Simulation summary

r2SCAN+rVV10 with HSE06 band edges run on Pnma YCrO3(001) on P-4m2 Ga2AsP(100) [zincblende (110)] finished: VBO (YCrO3 − Ga2AsP) = -1.87 eV, CBO (YCrO3 − Ga2AsP) = 0.800 eV